DFT results

r2SCAN on HSE06 geometries run on monoclinic hafnia, barium substituting for hafnium adjacent to tantalum substituting for hafnium, charge 0, spin 1/2, about C1 symmetry, nucleus: Ta with 7 O at 1.85 to 2.24 Å, part of the defect, 4.68 Å from the atom with the most spin (remark: transition-metal guests' couplings missed their lab check; this charge is never the stable one; the isotropic part lacks core polarization; in a test radical the isotropic part was over 25% off the all-electron value) finished: anisotropic hf constant b(¹⁸¹Ta) (defined by A∥ = a + 2b) = 0.09 MHz